Computed values

- ordered Mo<sub>0.5</sub>W<sub>0.5</sub>N [P-3m1, #164], -3.6% uniaxial strain along [0001]: PET-OMAD-S (machine-learned potential) mean atomic volume 10 Å^3/atom
- Ag<sub>5</sub>CuGe<sub>2</sub> [Pm, #6]: GGA-PBEsol average nearest-neighbor distance at the 12-coordinate Ge site 2.833 Å
- ordered RbCuCl<sub>1.5</sub>Br<sub>1.5</sub> [Cm, #8], +2% uniaxial strain along [100]: CHGNet 0.3.0 (machine-learned potential) mean atomic volume 28 Å^3/atom
- PbCl<sub>2</sub> [Fm-3m, #225], +1.5% uniaxial strain along [110]: HSE calculated band gap 4.4 eV [measured: unstrained PbCl2 (orthorhombic, Pnma): band gap 4.88 eV (298 K)]